At the PBEsol+DMFT level, cubic FeOSc3 (Pm-3m) (-1% isotropic strain within the (111) plane) shows a largest lasting moment of a d shell in the paramagnet of 1.785 μB, a largest instantaneous moment of a d shell of 2.364 μB and a mass enhancement of the quasiparticles of 3.263.

At the PBEsol+DMFT level, monoclinic Rh5Ru (P2/m) shows a largest lasting moment of a d shell in the paramagnet of 0.205 μB, a largest instantaneous moment of a d shell of 1.643 μB and a mass enhancement of the quasiparticles of 1.223.